Calculated properties

* ZnLi2Ge3 (Pna21): r2SCAN hyperbolic bandwidth 0.00 eV, metric chroma (C*) 2, CIE L* 79, redness (a*) -1, CIE 1976 colour parameter b* -2, solar absorptance of a flat surface 48 %
* YTe2 (P4/nmm): r2SCAN+rVV10 hyperbolic bandwidth 1.20 eV, metric chroma (C*) 15, CIE L* 59, redness (a*) 7, CIE 1976 colour parameter b* -13, lowest plasma energy Ep over electric-field directions 0.25 eV